MgAu4CuAl2 (R-3m) was studied in PET-OMAD-S (machine-learned potential), where its formation energy from the elements equals -0.4 eV per atom.